Computed values

With DFT (r2SCAN), we obtain for neutral Sc on the Ge site (Sc_Ge) in NiCoScGe2 in I-4m2, No. 119 (25-atom cell) a mean outward NN displacement Δr around the defect of 0.131 angstrom and a greatest distance moved by any host atom of 0.193 angstrom.